Simulation summary

crystal; symmetry; method; computed bandgap [eV]; expt.
HfSiO4 (hafnium silicate); P6422; PBE0; 7.11; HfSiO4 (amorphous): band gap = 6.0 eV
LiNb6Ir; Pm-3; r²SCAN; 0.00; -
Ge5Sb2Te8; P-3m1; HSE06; 0.51; -
RbBa2GaSe4; Pnma; HSE06; 3.39; -